## Ge1 Ir1 Nb1 (space group F-43m)
PET-OMAD results
isochoric thermal pressure coefficient γ_V (ML potential, 300 K): 4.08 MPa/K